First-principles data

Task: estimate the a search for other structures (r²SCAN, from learned potentials' guesses) result for TaW$_{5}$ in Cmmm, #65.
Answer: height above the crystal of the lowest other structure that a search finds 0.0 meV per atom

Task: estimate the a search for other structures (r²SCAN, from learned potentials' guesses) result for Y2Zr2N3 in C2/m.
Answer: height above the crystal of the lowest other structure that a search finds 10 meV per atom

Task: estimate the a search for other structures (r²SCAN, from learned potentials' guesses) result for La3Ge2Si2 in C2/m.
Answer: height above the crystal of the lowest other structure that a search finds 27 meV per atom

Task: estimate the a search for other structures (r²SCAN, from learned potentials' guesses) result for MgAuZn$_{2}$ in Cmcm, #63.
Answer: height above the crystal of the lowest other structure that a search finds -65 meV per atom